Simulation summary

We ran PBEsol0 on Cs2MoOF5 (space group I4mm) (-3.6% biaxial strain in the (001) plane) and found that its net magnetization is 0.11 μB per atom.

We ran r2SCANh on AcCuSeO6 (space group P312) (in the AcCuTeO6 lattice) and found that its net magnetization is 0.22 μB per atom.

When CuAlF5 (space group Immm) is calculated with DFT-LDA, the net magnetization is 0.01 μB per atom.

When CuAgS4O10 (space group P-1) (in the CuAgSe4O10 lattice) is calculated with HSE06+D3(BJ), the net magnetization is 0.00 μB per atom.